Mg2PdAl (P63/mmc), (0001) face, slab thickness = 4.3 Å | BLYP (remark: doubtful: it includes the strain energy of another functional's geometry) | surface energy 0.6 J m⁻²
Zr2Ti2CrN5 (I4mm), (110) face, slab thickness = 8.7 Å | MS-B86bl (remark: not the ground state) | N(E) within ~0.2 eV of EF 0.307 states/eV per atom | spin polarization near the Fermi level -19.97 % | max. atomic spin moment ms 3.351 μB
SrI2 (R-3m), Se_I (site 2 of 2), site fraction 1/16 | HSE06+D3 | calculated width of the largest electronic gap close to EF 3.080 eV | calculated energy of the lowest unoccupied state relative to the highest occupied state 1.700 eV | net spin magnetisation per cell 1 μB
LaMo11Ir4 (P1), widely separated impurity pair | r2SCAN+SOC (remark: doubtful: it includes the strain energy of another functional's geometry) | pairwise interaction energy ΔE_int (positive = repulsive) -0.639 eV
Zr3Pd4Sb4 (I-42m), neutral V_Zr (site 2 of 2), 33 atoms per supercell, pure elements as reference | r2SCAN | E_form 3.9 eV
FrNiBr3 (P63/mmc), neutral Br-on-Ni antisite, 30-atom cell | r2SCAN | net spin magnetisation per cell 13 μB | max. atomic spin moment ms 1.554 μB
Zn2Ga (I4/mmm), In_Ga, site fraction 1/9 | r2SCAN | lattice constant a 3.629 Å | length of lattice vector c 7.429 Å | ⟨d⟩ from the doped site to its 10 NNs 2.850 Å | lattice volume change on a per-atom basis 2.038 %
TaNb3AsP3 (Cm), Ge_P (site 5 of 6), site fraction 1/12 | r2SCAN+SOC | N(E) within ~0.4 eV of EF 0.311 states/eV per atom
ZrSn3S4Se4 (C2/m), Te_S (next to 2 Sn and 1 Zr), site fraction 1/8 | PBEsol | N(E) within ~0.4 eV of EF 0.212 states/eV per atom
BiSbSe2Te (P21/m) | HISS+SOC | electron band mass 0.15 m₀
ZnSiO3 (Ibam), Co substituting for Zn, 1 in 8 | r2SCAN | net spin magnetisation per cell 3 μB | max. atomic spin moment ms 2.550 μB
Ca3Al2P4 (C2/c), Ge substituting for P (6-fold site), 1 in 16 | r2SCAN | lattice constant a 12.71 Å | unit-cell edge length b 9.854 Å | length of lattice vector c 6.446 Å | ⟨d⟩ from the doped site to its 2 NNs 2.451 Å | lattice volume change on a per-atom basis 0.736 %
CoSnF6 (R-3) | mTASK | max. atomic spin moment ms 2.881 μB
MgTi2C (R-3m), neutral V_Mg, supercell of 28 atoms | r2SCAN (remark: doubtful: the average over energy may be far from the value at the Fermi level itself, and can even change the other way) | N(E) within ~0.4 eV of EF 0.517 states/eV per atom
delafossite LaCuO2 (R-3m), Mo substituting for La, 1 in 13 | PBEsol+U | net spin magnetisation per cell 3 μB
TiRhCu (I4mm), (110) face, slab thickness = 8.9 Å | vdW-DF3-opt2 | workfunction 4.7 eV